{"compound": "Ca2SnS4", "space_group": "Pnma", "method": "r²SCAN+rVV10", "calculated Kane energy at the minimum direct band gap [eV]": 2.22}
{"compound": "NaInO2", "space_group": "R-3m", "method": "r²SCAN+rVV10", "calculated Kane energy at the minimum direct band gap [eV]": 0.00}